Calculated properties

Calculations on OH on clean Ir(111) (undissociated, 0.98 molecules/nm²) with RPBE yield a shortest O-Ir bond length between adsorbate and surface of 2.18 angstrom.